Calculated properties

Q: What does ωB97M-V//ωB97X-D3(BJ) give for gaseous PbO2 (name: lead dioxide) (remark: not checked against measurements)?
A: The vertical ionization energy is 10.67 eV, the vertical electron affinity is 1.02 eV, the adiabatic electron affinity is 2.37 eV and the anion vertical detachment energy is 2.91 eV.

Q: What does HSE06 on r2SCAN geometries give for an O atom (bonded to 2 In and 1 Zn; 2.97 Å from the defect) at an O vacancy (charge 0; the missing O was bonded to 2 Ga and 1 Zn; nearest metals Ga at 1.4 Å, Zn at 1.4 Å, Ga at 2.1 Å, Zn at 3.5 Å and Zn at 3.6 Å) in melt-quenched amorphous InGaZnO₄ (quench rate 3 K/ps) (remark: such values missed their lab check; a learned potential made the glass)?
A: The quadrupole coupling C_Q of ¹⁷O is 6.27 MHz.

Q: What does r2SCAN+rVV10 give for the reaction O-H* + HfCl4 → O-HfCl3* + HCl at a full inhibitor layer of 1,2,4-triazole (bound by triazole + OH* → C2H2N3* + H2O; 3.4 per nm²) on amorphous SiO₂ with 4.1×10¹⁴ OH/cm² (1.45 nm² cell) (remark: not checked against measurements; one patch of a glass that a learned potential made; the slab has a lower form)?
A: The transition-state energy (relative to the separated reactants) is 0.84 eV, the activation barrier (from the adsorbed state) is 2.42 eV, the shift of the transition-state energy by the inhibitor (inhibited less uninhibited surface, each at its best site) is 1.57 eV, the reaction energy (from the separated reactants to the adsorbed products) is 0.42 eV and the reaction energy (from the separated reactants to the separated products) is 0.40 eV.

Q: What does ωB97M-V/C-PCM//B3LYP-D4 give for the aqueous cleavage of the Si-C bond of Si(CH3)3-CH3 (a cluster model of a low-k organosilicate) by OH⁻ (3 further explicit waters, etchant at 1 mol/L, direct path with no adduct) (remark: this method missed its lab check)?
A: The Gibbs energy of the reactant complex relative to the separated reactants (25 °C) is 40.2 kJ/mol, the Gibbs energy of the transition state relative to the separated reactants (Si-O forms, Si-C breaks and 2 H transfers, 25 °C) is 172.7 kJ/mol and the Gibbs energy of the product complex relative to the separated reactants (25 °C) is -76.3 kJ/mol.

Task: estimate the r2SCAN+rVV10 result for a free-standing (110) film of 10 cation layers cut from rock salt (Fm-3m) MgO (2×2 cell, with 7 H2O taken up on each face per 50 Å² cell) (remark: not checked against measurements; some molecules are loosely bound and turn easily; sensitive to the arrangement of H).
Answer: magnitude of the difference between its faces' vacuum levels 0.01 eV and change in ionisation energy from the bare film (from the bulk band edge, mean of both faces) 1.31 eV

Q: What does transition-state theory on RPBE with r2SCAN+rVV10's prefactor give for a single Cu adatom on Cu(111) with Zn in a quarter of its top layer (remark: not checked against measurements; the added element's arrangement is assumed)?
A: The rate per path of hopping in the easiest direction (25 °C) is 1.4e+09 s⁻¹, the rate per path of hopping in the easiest direction (100 °C) is 6e+09 s⁻¹, the rate per path of hopping in the easiest direction (250 °C) is 3.1e+10 s⁻¹ and the rate per path of hopping in the easiest direction (400 °C) is 7.9e+10 s⁻¹.

Task: estimate the LAK on r2SCAN geometries result for the P6₃mc phase of GaN with 2.08% of its nitrogen atoms replaced by germanium (9.2×10²⁰ cm⁻³) (periodic array of neutral dopants, at the undoped r2SCAN lattice, no spin-orbit coupling) (remark: not checked against measurements; the valence band edge is ill-defined).
Answer: theoretical mean energy of the majority-spin impurity band in the gap (above the valence band edge) 0.68 eV, theoretical bottom of the majority-spin impurity band in the gap (above the valence band edge) 0.57 eV, theoretical top of the majority-spin impurity band in the gap (above the valence band edge) 0.74 eV, filling of the majority-spin impurity band in the gap 100 %, share on Ge of the majority-spin impurity band in the gap 29 % and share on Ge's neighbors of the majority-spin impurity band in the gap 23 %

Q: What does r2SCAN-D4//ωB97X-D3(BJ) give for the gas-phase dissociation SnH2Me2 → SnH2Me + CH3 (remark: not checked against measurements)?
A: The bond dissociation energy at 0 K is 2.68 eV.

Task: estimate the PBEsol at r2SCAN's lattice result for substitutional carbon on the oxygen site adjacent to substitutional zinc on the indium site in cubic In₂O₃ (charge +3, C1 symmetry, local vibrational mode: the highest of 3, mainly a stretch of O-C) (remark: its lab check passed, but had no case like this).
Answer: harmonic wavenumber 1364 cm-1

Q: What does r2SCAN give for substitutional fluorine on the oxygen site adjacent to a silicon-on-hafnium antisite defect in hafnon (HfSiO₄) (charge -1, C1 symmetry)?
A: The bond length F-Si (at the defect) is 1.614 Å and the net spin moment is 0 μB.

Q: What does r2SCAN give for monoclinic (P21/c) Hf0.5Zr0.5O2 (clamped to the polar phase's (011) plane at +3% biaxial strain, in its own lowest orientation, one quasi-random Hf16Zr16O64 cell) (remark: not checked against measurements)?
A: The theoretical band gap is 4.4 eV.

Q: What does r2SCAN+SOC + Boltzmann transport with a constant mean free path give for Nb₃AsTe₃ (P6₃/m) (r2SCAN structure) (remark: not checked against measurements)?
A: The transverse orbital magnetoresistance Δρ/ρ (averaged over three axes, with field times mean free path at 100 T nm) is 3.1 %, the transverse orbital magnetoresistance Δρ/ρ (averaged over three axes, with field times mean free path at 1000 T nm) is 91 %, the longitudinal orbital magnetoresistance Δρ/ρ (averaged over three axes, with field times mean free path at 100 T nm) is 1.5 % and the longitudinal orbital magnetoresistance Δρ/ρ (averaged over three axes, with field times mean free path at 1000 T nm) is 36 %.

Task: estimate the r2SCAN result for an In atom (bonded to 5 O; 2.45 Å from the defect) at interstitial H (charge -1; as a hydroxyl; nearest metals In at 2.4 Å, In at 2.4 Å, In at 2.5 Å, In at 2.9 Å and Ga at 3.0 Å) in amorphous In-Ga-Zn oxide (In:Ga:Zn = 4:1:1) (remark: such values missed their lab check, which had only other elements; a learned potential made the glass; metals trap two of the electrons, and in HSE06 such forms are almost never as stable as charge +1; includes a lasting rearrangement of the glass).
Answer: quadrupole coupling C_Q of ¹¹⁵In 264 MHz and field-gradient asymmetry η 0.34

Task: estimate the HISS result for a Ga dangling bond (backed by three N) with added O near the interface of SiO2 on the polar faces of GaN (0.6 Å into the GaN from interface 1, the Ga face, (0001), of GaN against SiO2) (remark: one site in one model; a metastable level in HSE06; a lower structure may be missing; the passivant also bonds to other atoms; the same calculation in HSE06 missed its lab check).
Answer: transition level above valence band of GaN (0/-1) 1.37 eV

Q: What does r2SCAN+rVV10 give for AlN in the NaCl (B1) structure containing 16.7% scandium on the metal sites (stress-free, one quasi-random Al40Sc8N48 cell)?
A: The volume per cation site is 17.57 Å³.

Q: What does LDA on r2SCAN+rVV10 geometries give for B substituting for Al at the 180° domain wall on (21-30) in wurtzite AlN (an IDB* with a kink every 2½ cells, whose step moves those kinks, charge 0, one defect per 82 Å² of wall) (remark: not checked against measurements)?
A: The barrier for the wall to step through the defect (easier direction) is 0.768 eV, the barrier for the wall to step through the defect (harder direction) is 0.773 eV, the highest overall climb for the wall to pass the defect (easier direction) is 1.173 eV, the highest overall climb for the wall to pass the defect (harder direction) is 1.174 eV and the barrier for the same area of wall without the defect is 0.976 eV.